{"compound": "BeTiCl4 (beryllium titanium chloride)", "space_group": "Cmcm, No. 63", "method": "r2SCAN+U+rVV10", "net spin moment [μB/atom]": 0.0}
{"compound": "Li6AlAs3 (lithium aluminum arsenide)", "space_group": "P63/m, No. 176", "system": "temperature: 300", "method": "Boltzmann equation in PET-MAD, on a structure that the potential relaxed and DFT didn't", "mode-averaged relative phonon linewidth ⟨Γ/ω⟩ (MLFF + BTE, 300 K) [%]": 12.83}
{"compound": "disilicon trioxide", "space_group": "R-3c, No. 167", "system": "gap: HSE06, wavelength: 589, thickness: 500", "method": "an independent-particle absorption spectrum (r2SCAN, shifted to HSE06's gap)", "calculated absorption onset relative to the band gap [eV]": 0.07, "n(589 nm)": 1.63, "birefringence (λ = 589 nm)": 0.024, "experiment": "Si2O3 (phase not stated): refractive index = 1.55 (film, at 1000 nm)"}
{"compound": "Ge3O3N2", "space_group": "Cmc21, No. 36", "system": "temperature: 300, bands: hse06, carriers: electrons, doping: 19", "method": "strained cells' levels (r2SCAN, without spin-orbit coupling)", "electron deformation potential [eV]": 3.7}
{"compound": "Re2SeS3", "space_group": "Imm2", "system": "(103) surface", "method": "r2SCAN+rVV10", "remark": "may be polar", "surface energy per unit area [J m⁻²]": 1.2}
{"compound": "CoBeB (cobalt beryllium boride)", "space_group": "Cmcm, No. 63", "method": "DFT (PBEsol)", "compression modulus [GPa]": 231}
{"compound": "NbBO6Te", "space_group": "P3, No. 143", "method": "r2SCAN+rVV10", "cell volume per atom [A^3/atom]": 12}
{"compound": "TiFeBiPbO6", "space_group": "R3, No. 146", "method": "r2SCAN+U", "rigidity modulus [GPa]": 29, "Young's modulus E [GPa]": 80}
{"compound": "Ge8Se7S", "space_group": "P-1", "system": "wavelength: 670, thickness: 2500, diameter: 30, bias: 5, gap: HSE06, bands: semilocal, hole mobility: 60, shift: -0.2", "method": "a device simulation on DFT inputs", "remark": "with an input set by hand", "μp in the photodiode [cm2/V·s]": 60.0}
{"compound": "ScSiTe3", "space_group": "R-3", "system": "temperature: 300", "method": "Boltzmann equation in r2SCAN+rVV10", "r2SCAN BTE lattice thermal conductivity at 300 K, averaged over x, y and z [W m⁻¹ K⁻¹]": 4.71, "minimum principal component of κph(300 K) from the BTE at the r²SCAN level [W m⁻¹ K⁻¹]": 1.13, "ratio of largest to smallest principal lattice thermal conductivity at 300 K from the phonon Boltzmann equation at the r²SCAN level": 5.77, "mean relative phonon linewidth at 300 K (BTE, r2SCAN) [%]": 1.00, "relative coherence contribution to the lattice thermal conductivity at 300 K (BTE, r2SCAN) [%]": 1.67}
{"compound": "Si2Se3", "space_group": "C2, No. 5", "method": "DFT (r2SCAN)", "calculated bandgap energy [eV]": 2.1}
{"compound": "wolframite-type scandium orthoniobate(010) slab", "method": "DFT (r2SCAN)", "E_vac − E_VBM [eV]": 7.3}